Simulation summary

| Crystal | Symmetry | Method | Calculated DD-RSH-CAM minimum direct gap minus fundamental gap [eV] |
|---|---|---|---|
| zircon-type ScVO4 | - | DD-RSH-CAM | 0.00 |
| ZnC4H2O4·2H2O | P21/c | DD-RSH-CAM with spin-orbit coupling | 0.00 |
| BaSc2Te4 | Pnma | DD-RSH-CAM with spin-orbit coupling | 0.00 |
| La2HgO4 | Pnma | DD-RSH-CAM with spin-orbit coupling | 0.10 |
| K2Cd3F8 | R-3m | DD-RSH-CAM with spin-orbit coupling | 0.00 |